## Hf2CN (R3m)
DFT (PBEsol) results
basal-plane ρλ: 15.54 10⁻¹⁶ Ω m²
product of resistivity and electron mean free path along the c direction: 14.76 10⁻¹⁶ Ω m²

## γ-TiAl (P4/mmm)
DFT (PBEsol) results
basal-plane ρλ: 8.034 10⁻¹⁶ Ω m²
product of resistivity and electron mean free path along the c direction: 10.34 10⁻¹⁶ Ω m²

## ordered Hf0.5Ti0.5B (P4/mmm), on the lattice of HfTiC2
DFT (r2SCAN) results
basal-plane ρλ: 6.240 10⁻¹⁶ Ω m²
product of resistivity and electron mean free path along the c direction: 6.095 10⁻¹⁶ Ω m²

## NbVC2 (P3m1), on the lattice of NbSiC2
DFT (PBEsol) results
basal-plane ρλ: 11.39 10⁻¹⁶ Ω m²
product of resistivity and electron mean free path along the c direction: 4.860 10⁻¹⁶ Ω m²

## β-brass (CuZn) (Pm-3m), -1% biaxial strain in the (111) plane
DFT (PBE) results
basal-plane ρλ: 7.261 10⁻¹⁶ Ω m²
product of resistivity and electron mean free path along the c direction: 7.198 10⁻¹⁶ Ω m²
strain energy: 2.087 meV/atom
average in-plane stress (σ_xx + σ_yy)/2 (tensile > 0): -2.683 GPa

## InTe (Fm-3m), -1% biaxial strain in the (111) plane
DFT (PBEsol) results
basal-plane ρλ: 11.79 10⁻¹⁶ Ω m²
product of resistivity and electron mean free path along the c direction: 11.23 10⁻¹⁶ Ω m²
average in-plane stress (σ_xx + σ_yy)/2 (tensile > 0): -0.639 GPa

## fcc palladium, -1% biaxial strain in the (001) plane
DFT (r2SCAN) results
basal-plane ρλ: 4.325 10⁻¹⁶ Ω m²
product of resistivity and electron mean free path along the c direction: 4.297 10⁻¹⁶ Ω m²
strain energy: 1.169 meV/atom
average in-plane stress (σ_xx + σ_yy)/2 (tensile > 0): -1.249 GPa

## B2 cobalt monoaluminide (Pm-3m), -0.5% biaxial strain in the (001) plane
DFT (PBEsol) results
basal-plane ρλ: 17.74 10⁻¹⁶ Ω m²
product of resistivity and electron mean free path along the c direction: 15.78 10⁻¹⁶ Ω m²
strain energy: 0.615 meV/atom
average in-plane stress (σ_xx + σ_yy)/2 (tensile > 0): -1.717 GPa

## NbAl (I4_1/amd)
DFT (PBEsol) results
basal-plane ρλ: 18.25 10⁻¹⁶ Ω m²
product of resistivity and electron mean free path along the c direction: 8.435 10⁻¹⁶ Ω m²

## Hf2Au (I4/mmm)
DFT (r2SCAN) results
basal-plane ρλ: 19.56 10⁻¹⁶ Ω m²
product of resistivity and electron mean free path along the c direction: 30.46 10⁻¹⁶ Ω m²

## SrSi2 (P6/mmm)
DFT (PBEsol) results
basal-plane ρλ: 8.356 10⁻¹⁶ Ω m²
product of resistivity and electron mean free path along the c direction: 25.50 10⁻¹⁶ Ω m²

## tetragonal lanthanum carbide, at 4 GPa
DFT (PBEsol) results
basal-plane ρλ: 13.54 10⁻¹⁶ Ω m²
product of resistivity and electron mean free path along the c direction: 9.623 10⁻¹⁶ Ω m²